Computed values

When B diffusion into the Mo(111) surface (1.9 B/nm², most stable site at depth ≤ 2.15 Å → most stable site at 2.15–4.3 Å depth) is calculated with r2SCAN+rVV10 + harmonic transition-state theory on rescaled rev-vdW-DF2 geometries and vibrations (remark: not checked against measurements; a host atom moved far off its site), the common logarithm of the first-order rate constant (s⁻¹) at 200 °C is -11.5, the common logarithm of the first-order rate constant (s⁻¹) at 300 °C is -7.3 and the common logarithm of the first-order rate constant (s⁻¹) at 400 °C is -4.4.
We ran RPBE + harmonic transition-state theory on rescaled rev-vdW-DF2 geometries and vibrations on F out-diffusion at the W(100) surface (1.2 F atoms/nm², from the lowest-energy site at a depth of 2.15–4.3 Å to the lowest-energy site within 2.15 Å below the surface) (remark: not checked against measurements) and found that its common logarithm of the first-order rate constant (s⁻¹) at 200 °C is 12.5, its common logarithm of the first-order rate constant (s⁻¹) at 300 °C is 12.6 and its common logarithm of the first-order rate constant (s⁻¹) at 400 °C is 12.6.